First-principles data

hybrid DFT (HSE06) run on Zn3In2O6 (R3m) finished: complexity factor of the electrons in HSE06 = 1.0, density-of-states mass of the electrons in HSE06 = 0.25 mₑ, electron mass in HSE06, in the lightest direction = 0.25 mₑ, electron mass in HSE06, in the heaviest direction = 0.26 mₑ, least vertical distance from the electrons' band to the next, near its edge, in HSE06 = 1.46 eV, assured complexity factor of the electrons in HSE06 = 1.0